DFT results

| formula | symmetry | case | method | remark | binding energy of interstitial N to the vacancy (positive if they attract, without zero-point energy) [eV] | binding energy of interstitial N to the vacancy (positive if they attract, with zero-point energy from r2SCAN) [eV] |
|---|---|---|---|---|---|---|
| cubic RuTi | Pm-3m | N bound to the Ru vacancy, 1 Ru and 4 Ti around the nitrogen atom | r2SCAN+rVV10 on rescaled r2SCAN geometries | not checked against measurements | 1.78 | 1.78 |